amorphous HfO2 with 6.7 F per nm², surface Hf atom (bonded to 4 O and 2 F, and to F of the adsorbate; 3.2 Å below the adsorbate-free surface's top heavy atom) beside intact adsorbed SiF4, coverage 0.84 per nm²
functional: r²SCAN on r²SCAN+rVV10 geometries
remark: one small patch, and a learned potential made the glass; the surface is metastable, as it has a lower form; a bond of the surface opens
net Bader charge of the hafnium atom in the ground state: 2.71 e
Bader atomic charge q(Hf) in the core-hole final state, hole charge counted: 2.88 e